Simulation summary

1. zinc dioxide (ZnO2) in Pa-3, B-for-Zn substitution, 1 in 8: DFT (r2SCAN) substitution energy 0.41 eV